First-principles data

Y-substituted wurtzite AlN (16.7% of all cation sites) with neighboring c-plane cation layers filled one by one, fully relaxed Al40Y8N48 supercell | LDA | static dielectric constant perpendicular to c at fixed strain: 9.94 | low-frequency dielectric constant for E ∥ c, clamped cell: 10.57
dehydrated amorphous SiO2 surface exposing strained silicon atoms and bearing 1.4 free OH groups per square nanometer, Si atom (in Cl5Si2; bonded to 3 Cl and Si) of reacted Si2Cl6 (split into Cl5Si2 (on O) and Cl (on Si)), surface coverage 0.69 nm⁻² | r2SCAN ΔSCF on r2SCAN+rVV10 geometries (remark: its lab check passed, but had no case like this; one small patch, and a learned potential made the glass; the surface is metastable, as it has a lower form; other products may be lower) | Si 2p3/2 binding energy (referenced to the vacuum level of the adsorbate-free surface, calibrated to one measured line): 108.70 eV | Si 2p3/2 binding energy shift relative to the substrate peak: -0.11 eV | initial-state component of the Si 2p3/2 binding energy shift with respect to the substrate line: 0.60 eV | ΔBE_final(Si 2p3/2) vs. substrate peak: -0.71 eV